Computed values

According to r²SCAN, BiInSbO6 in P42nm has a reflectivity at 450 nm of 14 %, a reflectivity at 550 nm of 19 %, a reflectivity at 633 nm of 15 % and a reflectivity at 650 nm of 15 %.
At the r²SCAN level, intermetallic LaAgAl3 in Cmcm shows a reflectivity at 450 nm of 52 %, a reflectivity at 550 nm of 56 %, a reflectivity at 633 nm of 58 % and a reflectivity at 650 nm of 58 %.